Simulation summary

1. Ge0.44Se0.29Sb0.14Te0.13 glass: r2SCAN with HSE06's shift (remark: a learned potential made the glass) refractive index at 1550 nm 4.277
2. Te0.66Ge0.34 glass: r2SCAN+rVV10 (remark: a learned potential made the glass) density 5.462 g/cm³, Young's modulus 22.699 GPa, mean coordination 2.727, mean bond length 2.689 Å, formation energy 0.063 eV/atom